According to r2SCAN+rVV10, (dimethylamino)trimethylsilane adsorbed on (101) face of α-cristobalite (SiO2) bearing 4.9 single silanol groups per square nanometer (1.63 nm² cell) (remark: not checked against measurements) has a non-dissociative adsorption energy (negative if bound) of -1.02 eV.